formula	case	method	result
gaseous EtPO3H2⁺	doublet, cation of: ethylphosphonic acid	ωB97X-D3(BJ)	net charge on the CH3 group from Hirshfeld population analysis 0.13 e; net charge on the CH2 group from Hirshfeld population analysis 0.11 e; Hirshfeld atomic charge of P 0.62 e; sum of Hirshfeld atomic charges within each OH group 0.09 e; stockholder (Hirshfeld) charge on the O atom that carries no H -0.05 e; spin population (Hirshfeld) of the CH3 moiety 0.00
gaseous n-C3F7OCH3	name: heptafluoropropyl methyl ether	ωB97X-D3(BJ)	net charge on the CH3 group from Hirshfeld population analysis 0.17 e; Hirshfeld atomic charge of O -0.16 e; algebraically smallest Hirshfeld (stockholder) charge on an individual C atom not attached to H 0.13 e; maximum Hirshfeld charge on a single C atom with no attached H 0.22 e; least positive Hirshfeld charge at a single F center -0.09 e; most positive Hirshfeld charge on a single F atom -0.08 e
gaseous nHexNH2⁺	doublet, cation of: hexylamine	ωB97X-D3(BJ)	net charge on the CH3 group from Hirshfeld population analysis 0.04 e; minimum Hirshfeld group charge q(CH2) 0.03 e; maximum Hirshfeld group charge q_max(CH2) 0.24 e; net charge on the NH2 group from Hirshfeld population analysis 0.50 e; spin population (Hirshfeld) of the CH3 moiety 0.00; minimum Hirshfeld spin population of an individual CH2 moiety 0.01
gaseous SMe⁺	triplet, cation of: methanethiyl radical	ωB97X-D3(BJ)	net charge on the CH3 group from Hirshfeld population analysis 0.35 e; Hirshfeld atomic charge of S 0.65 e; spin population (Hirshfeld) of the CH3 moiety 0.27; Hirshfeld spin population on the S atom 1.73
gaseous MeOH⁺	doublet, cation of: methanol	ωB97X-D3(BJ)	net charge on the CH3 group from Hirshfeld population analysis 0.59 e; net charge on the OH group from Hirshfeld population analysis 0.41 e; spin population (Hirshfeld) of the CH3 moiety 0.39; spin population (Hirshfeld) of the OH moiety 0.61
gaseous SMe⁻	singlet, anion of: methanethiyl radical	ωB97X-D3(BJ)	net charge on the CH3 group from Hirshfeld population analysis -0.24 e; Hirshfeld atomic charge of S -0.76 e
gaseous PhNHMe	name: N-methylaniline	ωB97X-D3(BJ)	net charge on the CH3 group from Hirshfeld population analysis 0.08 e; net charge on the NH group from Hirshfeld population analysis -0.03 e; stockholder (Hirshfeld) charge on the C atom that carries no H 0.04 e; minimum Hirshfeld group charge q(CH) -0.03 e; maximum Hirshfeld group charge q_max(CH) 0.00 e
gaseous MeCpH	name: 1-methylcyclopentadiene	ωB97X-D3(BJ)	net charge on the CH3 group from Hirshfeld population analysis 0.03 e; stockholder (Hirshfeld) charge on the C atom that carries no H -0.02 e; minimum Hirshfeld group charge q(CH) -0.03 e; maximum Hirshfeld group charge q_max(CH) -0.02 e; net charge on the CH2 group from Hirshfeld population analysis 0.05 e
gaseous nBuSH⁺	doublet, cation of: 1-butanethiol	ωB97X-D3(BJ)	net charge on the CH3 group from Hirshfeld population analysis 0.11 e; minimum Hirshfeld group charge q(CH2) 0.08 e; maximum Hirshfeld group charge q_max(CH2) 0.16 e; net charge on the SH group from Hirshfeld population analysis 0.56 e; spin population (Hirshfeld) of the CH3 moiety 0.14; minimum Hirshfeld spin population of an individual CH2 moiety 0.03